formula & symmetry & case & theory & remark & result \\
\hline
hydroxylated m-ZrO$_2$($\bar{1}$11) with 4.5 × 10¹⁴ bridging OH/cm² & - & tetrakis(dimethylamido)hafnium adsorbed on a full inhibitor layer of bis(dimethylamino)dimethylsilane (bound by SiMe2(NMe2)2 + H* → SiC4H12N* + C2H7N; 2.3 per nm²), cell footprint 1.33 nm² & optB88-vdW//r2SCAN+rVV10 & not checked against measurements; the reference layer relaxed to a lower form & adsorption energy of the intact molecule, negative when bound -0.76 eV \\
V_O+H complex in a-InGaO with In:Ga = 1:2 & - & mean across sites, E$_F$ at CBM, reservoirs ½O$_2$ and ½H$_2$ & HISS & a learned potential made the glass; not checked against measurements & energy of formation for charge state +1 4.05 eV \\
Ti_4 adsorbed on F-covered α-cristobalite SiO$_2$(101) (4.9 F/nm²) & - & lowest-energy geometry found, no chemical reaction with the support & GGA-PBEsol & the same calculation in r2SCAN+rVV10 missed its lab check; may include a change of the surface itself; rests on an intact structure that is metastable against reacting with the surface; a cluster changed between flat and heaped in this method; its magnetic state differs between methods; the flat form isn't level & island binding energy per atom with respect to well-separated adatoms (> 0 if bound) 3.23 eV; E_(N−1) + E$_1$ − E$_N$ (adsorbed clusters and isolated adatom) 4.54 eV; E/atom above the bulk metal 2.36 eV; cluster binding energy per atom with respect to atoms in vacuum (> 0 if bound) 3.46 eV; fragmentation energy into adsorbed clusters of 2 and 2 atoms 3.20 eV \\
gaseous CFBr3 & - & name: tribromofluoromethane & ωB97M-V//ωB97X-D3(BJ) & - & vertical ionization potential 10.57 eV \\
gaseous SiCpMe3 & - & name: (cyclopentadienyl)trimethylsilane & ωB97M-V//ωB97X-D3(BJ) & not checked against measurements & vertical ionization potential 8.12 eV; ionization energy (adiabatic) 7.73 eV \\
amorphous Ga-Zn oxide (Ga:Zn = 1:5) & - & Zn atom (neighbours O at 1.93, 1.97 and 2.01 Å; nearest metal Zn at 2.93 Å; 1.97 Å from the defect) at an O vacancy (charge +1; the missing O was bonded to 2 Ga and 1 Zn; nearest metals Ga at 1.6 Å, Zn at 2.0 Å, Ga at 2.9 Å, Zn at 3.0 Å and Ga at 3.4 Å) & HSE06 on r2SCAN geometries & not checked against measurements; a learned potential made the glass; the isotropic part lacks core polarization; this form is never the stable one in HSE06 & isotropic value of the ⁶⁷Zn hyperfine A tensor 53.6 MHz; ⁶⁷Zn hyperfine principal value (smallest in magnitude) 47.1 MHz; ⁶⁷Zn hyperfine principal value (intermediate in magnitude) 48.4 MHz; ⁶⁷Zn HFC tensor principal value of greatest magnitude 65.2 MHz \\
MgAl$_2$O$_4$ spinel & Fd$\bar{3}$m, #227 & interstitial chromium atom & r²SCAN & a lower state may be missing & number of unpaired electrons per defect of charge +4 2; number of unpaired electrons per defect of charge +3 3; number of unpaired electrons per defect of charge +2 4; number of unpaired electrons per defect of charge +1 5; number of unpaired electrons per defect of charge 0 4; number of unpaired electrons per defect of charge -1 3 \\
a-Si$_3$N$_4$ with 4.3 NH$_2$/nm² and 4.3 NH/nm² & - & reaction N-H* + HfCp2Me2 → N-Hf(C5H5)2Me* + CH4 (HfCp2Me2 = bis(cyclopentadienyl)dimethylhafnium) at a full inhibitor layer of butanal (bound by butanal → C4H8O*; 0.9 per nm²), cell footprint 1.16 nm² & r2SCAN+rVV10 & one patch of a glass that a learned potential made; the slab has a lower form & net Bader charge of the reacting N atom at the TS -1.75 e; net Bader charge of the reacting H atom at the TS 0.37 e; net Bader charge of the reacting Hf atom at the TS 2.21 e; net Bader charge of the reacting C atom at the TS -0.41 e \\
low-density a-InGaZnO$_4$ (ρ = 5.53 g/cm³) & - & Ga atom (bonded to 5 O; 3.94 Å from the defect) at an O vacancy (charge 0; the missing O was bonded to 2 In and 1 Ga; nearest metals In at 1.5 Å, In at 2.0 Å, Ga at 2.9 Å, Ga at 3.2 Å and In at 3.2 Å) & r²SCAN & such values missed their lab check; a learned potential made the glass & gallium-71 quadrupolar coupling C_Q 22.5 MHz; η$_Q$ 0.83 \\
AlH3(N(CH3)3) adsorbed on Al-terminated γ-TiAl(110) & - & - & detailed balance with unit sticking on r2SCAN+rVV10//rev-vdW-DF2 & the same calculation in rev-vdW-DF2 missed its lab check on binding energies; the slab's lower magnetic state isn't used & log10 of the rate constant for desorption in s⁻¹ at 200 °C -4.6; log10 of the rate constant for desorption in s⁻¹ at 300 °C -0.8; log10 of the rate constant for desorption in s⁻¹ at 400 °C 1.9 \\
HfO$_2$($\bar{1}$11) (monoclinic, hydroxylated, terminal OH 2.3/nm², bridging OH 2.3/nm²) & - & band of the antisymmetric Mo-O stretch of O bonded to Hf and Mo (mixed with the bend of OH bonded to two Hf; 3 modes per cell) at the reacting site after the step O-H* + MoO2Cl2 → O-MoO2Cl* + HCl, cell covering 1.3 square nanometres & r2SCAN+rVV10 & the product may have lower forms & ⟨d⟩ of the stretching bonds 1.773 Å; longitudinal interatomic force constant (Cartesian IFC) of the bond 31.5 eV/Å²; share of the assigned vibration in the band 62 % \\
GaN(10-10), with one NH2 on each top Ga and one H on each top N & - & band of the symmetric N-H stretch of weakly hydrogen-bonded NH2 bonded to Ga (6 modes per cell), 1.0 nm² cell & rev-vdW-DF2 & - & intensity-weighted average harmonic wavenumber 3280 cm⁻¹ \\
H-containing amorphous SiBCN (8 at.% H, simulated as Si$_{28}$B$_{24}$N$_{54}$C$_8$H$_{10}$) & - & reaction B-C + HF → B-F + H-C of one molecule with one B-C bond, single site selected for low E$_{TS}$, d(B–C) = 1.59 Å, attacked B bonded to 2 N + 1 C, leaving C to 3 B + 1 Si at θ = 99°, 116°, 126° from this bond & rev-vdW-DF2 on r2SCAN+rVV10 geometries & barely checked against measurements; the glass is a bond-switching model; this glass's gap and easiest reactions may be those of defects; probably about 0.2 eV too low, to judge by coupled cluster on molecules & transition state energy E$_{TS}$ (referenced to the free gas and pristine glass) 0.12 eV; barrier to reaction from the molecule's energetically most favourable state beside the bond 0.91 eV \\
AlCp adsorbed on Al/Sc-terminated Al3Sc(111) & - & - & rev-vdW-DF2 & - & shortest Al_ads–Al_surf distance 2.67 Å; max. Al-C bond length (adsorbate) 2.32 Å; longest C-C bond length in the adsorbate 1.43 Å \\
bare C54-TiSi2(001) & - & MoCl5 adsorbed on a full inhibitor layer of butylphosphonic acid (bound by BuPO3H2 → PC4H10O3* + H*; 3.8 per nm²), less one molecule per cell,, 1.57 nm² cell, gas at 10 Pa & transition-state theory on optB88-vdW//r2SCAN+rVV10 & not checked against measurements; the adsorbed precursor is ionized, so this holds only at about one per cell; the slab has a lower form; with estimated vibrations & log10 of the equilibrium fractional coverage by the intact molecule at 400 °C, ignoring reactions 0.0 \\
gas-phase reaction Hf(MeCp)2(CH3)2 + Si(OH)2(OSiH3)2 → Hf(OSi(OH)(OSiH3)2)(MeCp)(CH3)2 + MeCpH & - & second reactant: a molecular model of a geminal silanol; surface modeled: silica; MeCpH: 1-methylcyclopentadiene & ωB97X-D3(BJ) & - & d(Hf–O) of the new bond in the first product 1.96 Å; Mayer bond order of the new Hf-O bond in the first product 0.89; partial atomic charge (Hirshfeld) on Hf in product 1 0.69 e; length of the newly formed H–C bond in the second product 1.11 Å; H–C Mayer bond order in the second product (new bond) 0.92 \\
sapphire (Al$_2$O$_3$) & - & carbon replacing oxygen, ground-state configuration in each charge state & DD-r2SCAN & not checked against measurements & (-/2-) defect level above the top of the valence band 6.80 eV; pressure coefficient of ε(-1/-2) − E$_V$ 32 meV/GPa; pressure dependence of the (-1/-2) level depth below E$_C$, d(E$_C$ − E$_T$)/dP 18 meV/GPa \\
the gas-phase dissociation FeOF⁺ → FeO⁺ + F & - & - & ωB97M-V//ωB97X-D3(BJ) & not checked against measurements; the double hybrid and the other functionals disagree; a ground state's spin is unsure & dissociation energy (T = 0 K) 2.76 eV \\
a-InZnO (In:Zn = 1:5) & - & Zn atom (bonded to 5 O; to 4 O without the defect; 2.73 Å from the defect) at interstitial H (charge -1; as H on metal; nearest metals Zn at 1.7 Å, Zn at 1.9 Å, In at 2.5 Å, Zn at 2.6 Å and Zn at 2.7 Å) & r²SCAN & not checked against measurements; a learned potential made the glass; usually not the lowest form at this charge; without the cell's charged background, about 0.2 eV higher per unit of positive charge; with the core hole its sign may differ & Zn 1s XPS binding energy shift (initial-state approximation) referenced to the mean of all Zn sites in the defect-free film -0.03 eV; initial-state Zn 1s core-level binding energy shift relative to the same atom in the defect-free structure -0.29 eV \\
polar Pca2₁ phase of ZrO$_2$ with 3.12 cat.% Sr and compensating vacancies on 1.56% of O sites & - & on a (111) polar-phase template at -1% epitaxial strain, in its own energetically favored orientation, one Zr$_{31}$SrO$_{63}$ quasirandom configuration & LDA & not checked against measurements & pseudocubic short-axis length 5.004 Å; intermediate pseudocubic lattice constant 5.036 Å; largest pseudocubic lattice parameter 5.201 Å \\
gaseous Fe(CO)3(NMe3) & - & name: tricarbonyl(trimethylamine)iron & B2GP-PLYP-D3(BJ)//ωB97X-D3(BJ) & not checked against measurements; spin-contaminated & vertical ionization potential 6.59 eV; EA_v -0.31 eV; adiabatic electron affinity 0.40 eV; anion VDE 0.75 eV \\
Al-terminated Al$_3$Ti(110) with one Al atom in the surface plane replaced by P & - & - & rev-vdW-DF2 & - & P height above the topmost atoms of the clean surface -0.28 Å; displacement Δr of P from its nominal lattice site 0.28 Å; distance from the phosphorus atom to its nearest aluminum neighbor 2.43 Å; distance from the phosphorus atom to its nearest titanium neighbor 2.63 Å; AIM atomic charge q_P -1.76 e; largest shift in a host atom's position 0.09 Å \\
F-loss channel forming SbCl$_2$⁻ in DEA to gaseous SbFCl$_2$ & - & - & B2GP-PLYP-D3(BJ)//ωB97X-D3(BJ) & not checked against measurements; a ground state's spin is unsure & thermodynamic threshold (T = 0 K) 2.77 eV \\
O vacancy with 2 N in place of 2 O beside it near the interface of amorphous HfO$_2$ on amorphous InGaZn$_4$O$_7$ & - & z = 0.6 Å into amorphous InGaZn$_4$O$_7$, with z = 0 at interface 1 & HISS & one site in one model; a metastable level in HSE06; includes a wider rearrangement of the stack; the same calculation in HSE06 missed its lab check & ε(+1/0) − E$_{VBM}$, a-InGaZn$_4$O$_7$ 2.22 eV \\
Ge/Ti co-doped tetragonal Hf$_{0.5}$Zr$_{0.5}$O$_2$ (P42/nmc) with 6.25% Ge and 6.25% Ti on the cation sites & - & fully relaxed, single Hf$_{14}$Zr$_{14}$Ge$_2$Ti$_2$O$_{64}$ SQS & r2SCAN+rVV10 & - & effective coordination of Ti atoms 5.4; average bond length of Ti 1.970 Å; effective coordination of O atoms 3.0; average bond length of O 2.082 Å \\
interstitial O at the Σ5 (210)[001] symmetric tilt grain boundary in fcc Cu & - & one O atom per 0.14 nm² of boundary, pulled along its normal at 0 K with the lateral lattice held, 30-site bicrystal 3.6 Å across at its narrowest with boundaries 12 Å apart & r²SCAN & not checked against measurements; the boundary with O gave way in part first, so it may depend much on the loading steps & change in peak tensile stress relative to the pristine grain boundary -38.5 % \\
InGaZnO$_4$:Ge (R3m, 11.1% substitution on the In site, [Ge] = 1.4×10²¹ cm⁻³) & - & crystal with separate Ga and Zn layers, neutral dopants in a periodic supercell, undoped r2SCAN lattice parameters, without SOC & HSE06 on r2SCAN geometries & this method missed its lab check & calculated dopant-induced band-gap change ΔE$_g$ between host-derived band edges -0.315 eV \\
bare Ge(100), with buckled dimers (p(2×2)) & - & C atom (in C2H6Ga; bonded to 3 H and Ga; one of 2 alike) of reacted GaMe3 (split into C2H6Ga (on Ge) and CH3 (on Ge)), coverage 0.78 per nm² & r2SCAN ΔSCF on r2SCAN+rVV10 geometries & not checked against measurements; other products may be lower & ΔBE(C 1s) vs. C bonded to 3 H and Ga in GaMe3(g) -0.92 eV; initial-state part of the C 1s shift (relative to C bonded to 3 H and Ga in gaseous GaMe3) 0.88 eV; final-state (screening) part of the C 1s shift (relative to C bonded to 3 H and Ga in gaseous GaMe3) -1.80 eV \\
polar Pca2₁ phase of HfO$_2$ with 18.8 cat.% In and compensating vacancies on 4.69% of O sites & - & stress-free, one Hf$_{26}$In$_6$O$_{61}$ SQS, homogeneous ferroelectric reversal, oxygen shifting across the cation planes via the Pbcm phase & r2SCAN+rVV10 & - & transition-state cell volume normalized per cation site 33.28 Å³; calculated E$_{gap}$ (at the transition state) 2.99 eV \\
S-covered Ir(111) at a coverage of 11.8 S atoms/nm², starting from the clean surface & - & reaction H2S(g) → S(surface) + H2(g), simulation cell with a 0.76 nm² cross-section parallel to the surface & rev-vdW-DF2//r2SCAN+rVV10 & r2SCAN+rVV10 missed its lab check; a rebuilt layer, which a real surface needn't reach & avg. reaction energy, zero to current coverage -1.01 eV \\
CHCHCHCHC adsorbed on the Al/Ir-terminated IrAl(110) surface & - & - & optB88-vdW//rev-vdW-DF2 & the same calculation in rev-vdW-DF2 missed its lab check & formation energy (reference species: CH$_4$(g), H$_2$(g)) 6.06 eV \\
wet-etch reaction in which aqueous HF$_2$⁻ breaks the Si-Si bond of silicon modeled as a Si(SiH$_3$)$_2$(OH)-SiH$_3$ cluster & - & 1 further explicit water, etchant at 1 mol/L, associative path & LC-ωPBE-D3(BJ)/SMD//B3LYP-D4 & this method missed its lab check; with so few waters the separated reactants lie too high, so the etchant seems too reactive & ΔG(separated reactants → reactant complex) at 25 °C 19.7 kJ/mol; Gibbs energy of activation Δ‡G for TS1 measured from the isolated reactants (formation of the Si-F bond, 25 °C) 61.5 kJ/mol; G$_{rel}$ of the 1st intermediate (adduct, T = 25 °C, referenced to separated reactants) 40.0 kJ/mol; ΔG(IM2) relative to isolated reactants (bond cleaved, new group on central atom, T = 25 °C) 84.0 kJ/mol; Gibbs free energy change from the separated reactants to the product complex at 25 °C -77.0 kJ/mol \\